First-principles data

We ran HSE06 hybrid DFT on neptunium (P4/nmm) and found that its computed electronic band gap is 0.0 eV. Measurements on Np (P4/nmm) find a band gap of 0 eV (β, metallic, no gap).
We ran MGGAC on Mn3GeSn2 (P6/mmm) (↑↓↑↓ spin stacking of (0001) planes) and found that its computed electronic band gap is 0.0 eV.